{"formula": "hexagonal MoSSe", "sg": "P-6m2", "case": "Sb_Mo (next to 6 S), substituted fraction x = 1/8", "xc": "PBE+D3(BJ)", "remark": "doubtful", "net spin moment of the cell [μB]": 0.185, "largest spin moment on one atom [μB]": 0.035}